Task: estimate the HSE06 result for B₂CS (space group I4̄2d).
Answer: electronic permittivity 7.13, refractive index 2.67, birefringence 0.107, reflectance below the gap 0.207 and electronic polarisability 5.66 Å³ per formula unit

Task: estimate the r²SCAN result for ordered In₀.₅Al₀.₅N (space group I4̄2d) (for T = 300 K).
Answer: median free path (heat carriers) 400 nm, median speed (heat carriers) 4.0 km/s and median lifetime (heat carriers) 100 ps

Task: estimate the HSE06 + SOC result for Pd₅ZnSe (space group P4/mmm).
Answer: undoped conductivity over relaxation time (300 K) 190 ×10¹⁸ per Ω m s, undoped conductivity over relaxation time (600 K) 190 ×10¹⁸ per Ω m s and undoped conductivity over relaxation time (900 K) 200 ×10¹⁸ per Ω m s

Q: What does r2SCAN + SOC give for hole carriers in ordered Mg₀.₂₅Zn₀.₇₅S (space group Pm)?
A: The Seebeck coefficient at 300 K (doping 1e+18 per cm³) is 576 μV/K, the Seebeck coefficient at 300 K (doping 1e+19 per cm³) is 381 μV/K, the Seebeck coefficient at 300 K (doping 1e+20 per cm³) is 202 μV/K and the Seebeck coefficient at 300 K (doping 1e+21 per cm³) is 75 μV/K.

Task: estimate the r2SCAN + SOC result for hole carriers in SiAsS₃ (space group C2/m).
Answer: highest power factor over relaxation time (300 K) 13 ×10¹⁰ W/(m K² s), highest power factor over relaxation time (600 K) 25 ×10¹⁰ W/(m K² s) and highest power factor over relaxation time (900 K) 35 ×10¹⁰ W/(m K² s)

Q: What does r2SCAN + SOC give for hole carriers in Bi₁₄O₁₆(SeO₄)₅ (space group C2) (remark: The holes are so heavy that they may hop rather than move in bands, which the calculation assumes)?
A: The Seebeck coefficient at 300 K (doping 1e+18 per cm³) is 640 μV/K, the Seebeck coefficient at 300 K (doping 1e+19 per cm³) is 442 μV/K, the Seebeck coefficient at 300 K (doping 1e+20 per cm³) is 246 μV/K and the Seebeck coefficient at 300 K (doping 1e+21 per cm³) is 81 μV/K.

Task: estimate the HSE06 + SOC result for conduction electrons in GaSnO(BO₃) (space group Pnma).
Answer: Seebeck coefficient at 300 K (doping 1e+18 per cm³) -672 μV/K, Seebeck coefficient at 300 K (doping 1e+19 per cm³) -474 μV/K, Seebeck coefficient at 300 K (doping 1e+20 per cm³) -276 μV/K and Seebeck coefficient at 300 K (doping 1e+21 per cm³) -88 μV/K

Task: estimate the r²SCAN result for PbReO₄Cl (space group Pmn2₁).
Answer: electronic permittivity 4.10, ionic permittivity 18.1, refractive index 2.03, birefringence 0.087, reflectance below the gap 0.115 and electronic polarisability 14.8 Å³ per formula unit

Task: estimate the r2SCAN and r2SCAN+rVV10 result for BaAg2Te2 (space group Pnma).
Answer: static dielectric constant 16.0

Q: What does r²SCAN give for BaGa₂O₄ (barium gallate) (space group Cc)?
A: The highest phonon frequency is 742 cm-1, the mean phonon frequency is 335 cm-1, the Debye temperature of the mean phonon frequency is 642 K, the widest phonon gap is 41 cm-1, the zero point energy is 62.3 meV/atom and the isochoric specific heat at 298 K is 0.399 J/(g K).

Task: estimate the r²SCAN result for BiCuZrS₄ (space group Imma) (for T = 300 K).
Answer: lattice thermal conductivity 2.3 W/(m K), isotopically pure lattice thermal conductivity 2.3 W/(m K), lattice thermal conductivity in 100 nm grains 1.4 W/(m K), lattice thermal diffusivity 1.3 mm²/s, isochoric heat capacity 1.72 MJ/(m³ K) and heat capacity weighted anharmonic linewidth percent of frequency 4.7

Q: What does r2SCAN + SOC give for hole carriers in BaCaGe (space group Pnma) (remark: The undoped crystal's own electrons and holes change the coefficient by 10 μV/K or more up to 10¹⁹ per cm³ at 600 K and up to 10²⁰ at 900 K, and the second set's often at heavier doping and lower temperature too. Those values, of which some even have their sign reversed, hang on the gap, and on giving electrons and holes the same relaxation time. r2SCAN usually makes a gap too narrow. HSE06 gives these bands a gap of 0.68 eV)?
A: The highest power factor over relaxation time (300 K) is 7.1 ×10¹⁰ W/(m K² s), the highest power factor over relaxation time (600 K) is 15 ×10¹⁰ W/(m K² s) and the highest power factor over relaxation time (900 K) is 23 ×10¹⁰ W/(m K² s).

Task: estimate the r2SCAN+U and HSE06 result for Rb2MnF6 (space group Fm-3m).
Answer: strongest infrared line 623 cm-1, strongest infrared line's intensity 1262 km/mol, total infrared intensity 1570 km/mol and highest polar longitudinal frequency 676 cm-1

Q: What does r2SCAN + SOC give for hole carriers in luzonite Ga₀.₇₅Al₀.₂₅As (space group P4̄3m)?
A: The Seebeck coefficient at 300 K (doping 1e+18 per cm³) is 454 μV/K, the Seebeck coefficient at 300 K (doping 1e+19 per cm³) is 262 μV/K, the Seebeck coefficient at 300 K (doping 1e+20 per cm³) is 110 μV/K and the Seebeck coefficient at 300 K (doping 1e+21 per cm³) is 42 μV/K.

Q: What does r2SCAN + SOC give for ordered AuBSe₀.₅S₁.₅ (space group C2)?
A: The undoped Seebeck coefficient with scattering by density of states (900 K) is -757 μV/K.

Q: What does HSE06 give for RbNdTe₂ (space group R3̄m)?
A: The undoped conductivity over relaxation time (900 K) is 8e-05 ×10¹⁸ per Ω m s.